Calculated properties

wurtzite GaN in P63mc, Sc on Ga's site next to a vacancy of N, net spin 1 μB at charge +2 and 0 μB at charge +1 by HSE06 + one-dimensional multiphonon theory (remark: such values missed their lab check badly, and real capture can be far faster) → hole-capture cross section of the +1 charge state at 300 K, direct multiphonon process 9.9e-18 cm², hole-capture cross section of the +1 charge state at 150 K, direct multiphonon process 9.6e-19 cm², hole-capture cross section of the +1 charge state at 450 K, direct multiphonon process 2.8e-17 cm², hole capture coefficient C_p at 300 K by direct multiphonon capture, initial charge state +1 1e-10 cm³/s, apparent activation energy E_σ for hole capture at charge +1, from the cross-section near 300 K 0.07 eV
single Si vacancy in the near-interface region of SiO₂ on (110)-oriented Si, 4.7 Å into the Si from interface 1, at a site bonded to 4 Si by HSE06 (remark: one site in one model) → total spin moment in charge state +2 0.00 μ_B, shortest Si–Si internuclear distance across the vacancy with defect charge q = +2 3.74 Å
polar orthorhombic HfO₂ (space group 29) with cation-site Ba at 3.12% and compensating O vacancies on 1.56% of the O sublattice, clamped to the polar phase's (111) plane at 0% biaxial strain, in its own lowest orientation, one quasi-random Hf31BaO63 cell by PBEsol (remark: not checked against measurements) → short lattice constant of the pseudocubic cell 5.021 Å, middle pseudocubic lattice parameter 5.065 Å, longest pseudocubic axis 5.249 Å
model SiOCH: methylated a-SiO₂, 2.8 Si-CH₃ nm⁻², 1.4 OH nm⁻², (benzene)(1,3-cyclohexadiene)ruthenium adsorbed on a full inhibitor layer of acetic acid (bound by AcOH + OH* → C2H3O2* + H2O; 0.7 per nm²), 1.45 nm² cell by transition-state theory on rev-vdW-DF2//r2SCAN+rVV10 (remark: not checked against measurements; one patch of a glass that a learned potential made; the slab may have a lower form; with estimated vibrations) → common logarithm of k_des in s⁻¹ for the molecularly adsorbed species leaving intact at 150 °C 12.8
O₃/hydroxylated m-HfO₂(1̄11), OH density 2.3 nm⁻² terminal and 2.3 nm⁻² bridging, coverage 0.76 per nm², intact by HSE06-D3//r2SCAN+rVV10 (remark: not checked against measurements) → E_ad (negative values indicate attraction to the surface) -0.46 eV
amorphous InGaZnO4 of low density (5.53 g/cm³), Zn atom (bonded to 5 O; to 4 O without the defect; 2.99 Å from the defect) at an O vacancy (charge +2; the missing O was bonded to 1 In, 1 Ga and 1 Zn; nearest metals Zn at 2.4 Å, In at 2.5 Å, Ga at 2.7 Å, Zn at 3.0 Å and In at 3.2 Å) by r²SCAN (remark: such values missed their lab check; a learned potential made the glass) → ⁶⁷Zn quadrupolar coupling constant C_Q -20.7 MHz, η_Q 0.84
bare Cu(111), reaction Ru(dmbd)(CO)3 → Ru(dmbd)(CO)2* + CO* (Ru(dmbd)(CO)3 = tricarbonyl(2,3-dimethylbutadiene)ruthenium) at a full inhibitor layer of 3-hexyne (bound by hexyne → C6H9* + ½ H2; 2.7 per nm²), 1.48 nm² cell by r2SCAN+rVV10 → d_TS(Ru–C), reacting atoms 3.09 Å, d_TS(C–Cu), reacting atoms 3.66 Å
MgO in Fm-3m, Cr on Mg's site, in its lowest form at each charge by DD-r2SCAN (remark: not checked against measurements) → relaxation volume for q = +2, E_F at the VBM 0.7 Å3, relaxation volume ΔV_rel of the +2 charge state, Fermi energy at the conduction band edge 21.4 Å3
Ta₂C (ditantalum carbide) in No. 164, Mo diffusing by the vacancy mechanism, on Ta's site, paired with a vacancy of Ta by optB86b-vdW on r2SCAN geometries (remark: not checked against measurements; activation energies built on it missed their lab check) → migration barrier within the (001) plane 3.13 eV, upper bound on the barrier to 3D long-range migration, E_m 5.76 eV, highest transition-state energy among the impurity hops, referenced to the ground-state impurity–vacancy complex 3.13 eV
Pd5In3 in Pbam, r2SCAN structure, axes c < a < b by HSE06 + Boltzmann transport with a constant relaxation time (remark: the same calculation in r2SCAN missed its lab check on Hall coefficients for a constant mean free path; the mean Hall coefficient's sign depends on the scattering that is assumed) → low-field ordinary Hall constant at 295 K for a field applied along the a direction (positive if hole-like) 0.316 ×10⁻¹⁰ m³/C, initial slope dρ_H/dB of the ordinary Hall resistivity for B ∥ b at 295 K (negative if electron-like) -0.681 ×10⁻¹⁰ m³/C, R_H (ordinary, B → 0, B ∥ c, T = 295 K, negative if electron-like) 0.673 ×10⁻¹⁰ m³/C, ordinary R_H at 295 K (low-field limit, directional average, negative if electron-like) 0.103 ×10⁻¹⁰ m³/C
isolated slab of 6 cation layers cut parallel to the (001) plane of β-Ga₂O₃ (space group C2/m), indexed on a 12.2 × 3.0 × 5.8 Å cell, 2×1 cell, with 2 HF taken up on each face per 37 Å² cell by LDA on r2SCAN+rVV10 geometries (remark: not checked against measurements; sensitive to the arrangement of H) → magnitude of the vacuum-level step across the film 0.00 eV
an isolated pair of neutral Sc and Pb atoms, lowest electronic state found, head-on collision, by centre-of-mass energy by scalar-relativistic Hartree-Fock (remark: not checked against measurements; lacks spin-orbit coupling, which matters here) → distance of closest approach r_0 at E = 1 eV 2.321 Å, distance of closest approach r_0 at E = 3 eV 2.143 Å, distance of closest approach r_0 at E = 10 eV 1.834 Å, distance of closest approach r_0 at E = 30 eV 1.519 Å, distance of closest approach r_0 at E = 100 eV 1.180 Å
glassy In₂O₃, In atom (bonded to 5 O; 3.90 Å from the defect) at interstitial H (charge -1; as H on metal; nearest metals In at 1.9 Å, In at 2.0 Å, In at 2.9 Å, In at 3.1 Å and In at 3.1 Å) by LAK on r2SCAN geometries (remark: such values missed their lab check, which had only other elements; a learned potential made the glass; usually not the lowest form at this charge; the sign means little, as η is near 1) → C_Q(¹¹⁵In) -120 MHz
gaseous LaFCl2, name: dichlorofluorolanthanum by ωB97X-D3(BJ) → charge on the La atom from Hirshfeld population analysis (HPA) 1.06 e, charge on the F atom from Hirshfeld population analysis (HPA) -0.38 e, Hirshfeld charge q(Cl) per atom -0.34 e
W on Al's site in a stack of amorphous Al2O3 between W(110) electrodes with 6.2 more O per nm², 2.4 Å from the electrode's outer plane at interface 1, at a site bonded to 4 O, 8.8×10¹³ per cm² by r²SCAN (remark: one site in one model; includes another atom's leaving its site; not checked against measurements) → formation energy at the electrode's Fermi level (against bcc W and fcc Al) 5.42 eV
clean TiN(100), reaction HCOOH → O2CH* + H* (by O-H scission, with the H going to the surface's N), 1.16 nm² cell, gas at 10 Pa by transition-state theory on rev-vdW-DF2//r2SCAN+rVV10 (remark: this method missed its lab check on sticking probabilities; the product can fall back, so it assumes a further step that takes 1 s) → log10(net TOF / s⁻¹) at 150 °C, without competing reactions 4.5, log10(net TOF / s⁻¹) at 250 °C, without competing reactions 1.6, log10(net TOF / s⁻¹) at 350 °C, without competing reactions -0.8, log10(net TOF / s⁻¹) at 450 °C, without competing reactions -2.5
Al(CH₃)₂Cl + ScBr₃ → Al(CH₃)₂BrCl + ScBr₂ reaction with all species adsorbed on Al/Sc-terminated Al₃Sc(111) by optB88-vdW//rev-vdW-DF2 (remark: this method puts whole depositions too far uphill) → ΔE_rxn (species adsorbed separately) 1.06 eV
AlN in the flat-layer P6_3/mmc-type hexagonal structure (planarity imposed), 29.2% of cation sites occupied by Sc, stress-free, one quasi-random Al34Sc14N48 cell by LDA (remark: not checked against measurements) → ΔE vs. wurtzite (B4) 51.3 meV per formula unit
pair of neutral B and Cr atoms in vacuum, lowest electronic state found, spin-unrestricted by scalar-relativistic r2SCAN → difference between the numbers of majority- and minority-spin electrons at 0.8 Å 3, difference between the numbers of majority- and minority-spin electrons at 0.9 Å 3, difference between the numbers of majority- and minority-spin electrons at 1 Å 3, difference between the numbers of majority- and minority-spin electrons at 1.1 Å 3, difference between the numbers of majority- and minority-spin electrons at 1.2 Å 3, difference between the numbers of majority- and minority-spin electrons at 1.3 Å 3
gaseous InF2(C2H5) by r2SCAN+rVV10 → ΔE_dim per dimer, negative when the dimer is bound -2.28 eV
the gas-phase dissociative ionization e⁻ + ZnEt2(PMe3) → ZnEt(PMe3) + C2H5⁺ + 2 e⁻ by PBE0-D3(BJ)//ωB97X-D3(BJ) (remark: not checked against measurements) → thermochemical threshold at 0 K 10.86 eV
β-Si3N4(0001) with 6.0 NH2 and 6.0 NH per nm², Zr atom (in Cl3Zr; bonded to 3 Cl, and to 4 N of the surface) of the adsorbed product of the step N-H* + ZrCl4 → N-ZrCl3* + HCl, coverage 0.67 per nm² by r2SCAN ΔSCF on r2SCAN+rVV10 geometries (remark: not checked against measurements; the product may have lower forms; less sure for a transition metal in a compound) → initial-state term of ΔE_B(Zr 3d5/2) relative to Zr attached to 4 Cl in ZrCl₄ gas -2.45 eV
gas-phase dissociative ionization e⁻ + Mo(NtBu)2(OH)2 → Mo(NtBu)2(OH) + OH⁺ + 2 e⁻ by r2SCAN-D4//ωB97X-D3(BJ) (remark: not checked against measurements) → thermochemical threshold at 0 K 17.41 eV
an isolated pair of neutral Y and Ru atoms, lowest electronic state found, relative to the separate atoms by scalar-relativistic MP2 (remark: not checked against measurements) → pair potential V(r) at r = 1 Å 181.0 eV, pair potential V(r) at r = 1.1 Å 107.4 eV, pair potential V(r) at r = 1.2 Å 62.82 eV, pair potential V(r) at r = 1.3 Å 35.24 eV
gadolinium-doped wurtzite GaN (8.33% of cation sites), (0001) film at -2% biaxial strain, one quasi-random Ga44Gd4N48 cell, single domain by r²SCAN (remark: the same calculation in r2SCAN+rVV10 missed its lab check) → effective piezoelectric coefficient d33,f of a clamped film along the film normal 1.74 pm/V
the gas-phase dissociative ionization e⁻ + SnCl2I2 → SnClI2 + Cl⁺ + 2 e⁻ by r2SCAN-D4//ωB97X-D3(BJ) (remark: not checked against measurements) → thermochemical threshold at 0 K 16.37 eV
BaRh2Ge2 in I4/mmm, r2SCAN structure by LAK + Boltzmann transport with a constant mean free path (remark: the same calculation in r2SCAN missed its lab check; the mean Hall coefficient's sign depends on the scattering that is assumed) → low-field ordinary Hall constant at 295 K for a field applied along the a direction (positive if hole-like) 8.07 ×10⁻¹⁰ m³/C, R_H (ordinary, B → 0, B ∥ c, T = 295 K, negative if electron-like) -18.2 ×10⁻¹⁰ m³/C, ordinary R_H at 295 K (low-field limit, directional average, negative if electron-like) -0.700 ×10⁻¹⁰ m³/C
initially bare Ge(100), with buckled dimers (p(2×2)), after adsorbing 3.1 HBr per nm², removal of one surface atom as GeBr(g), 1.28 nm² cell by rev-vdW-DF2//r2SCAN+rVV10 (remark: not checked against measurements; an upper bound) → removal energy at the easiest site found, with any ligands taken from the surface 4.39 eV
the gas-phase reaction GaMe2(NiPr2) → GaHMe2 + iPrN=CMe2 by ωB97M-V//PBE0-D3(BJ) (remark: not checked against measurements) → single-step enthalpy barrier at 298 K 136.3 kJ mol⁻¹, ΔG‡ (298 K, 1 bar), one step 140 kJ mol⁻¹, ΔG‡ (500 K, 1 bar), one step 141 kJ mol⁻¹, ΔG‡ (700 K, 1 bar), one step 141 kJ mol⁻¹
indium zinc oxide (amorphous, 1 In per 5 Zn), Zn atom (bonded to 4 O; 3.90 Å from the defect) at interstitial H (charge -1; as H on metal; nearest metals Zn at 1.7 Å, Zn at 1.7 Å, In at 2.7 Å, In at 3.0 Å and Zn at 3.0 Å) by r²SCAN (remark: such values missed their lab check; a learned potential made the glass; usually not the lowest form at this charge; the sign means little, as η is near 1) → ⁶⁷Zn quadrupolar coupling constant C_Q 13.3 MHz, η_Q 0.95
amorphous 3:1:2 indium-gallium-zinc oxide, O atom (bonded to 2 In and 2 Zn at 1.96 to 2.22 Å), defect-free, quenched sample 4 by r2SCAN with semicore states (remark: such values missed their lab check; a learned potential made the glass) → C_Q (e²qQ/h) of ¹⁷O -1.27 MHz
cubic yttrium sesquioxide, interstitial O (Oᵢ), charge -1, spin 1/2, about C1 symmetry by DD-PBE0 on HSE06 geometries (remark: this charge is never the stable one) → net unpaired spin on all oxygen atoms combined 1.01 electrons, net unpaired spin on all yttrium atoms combined -0.01 electrons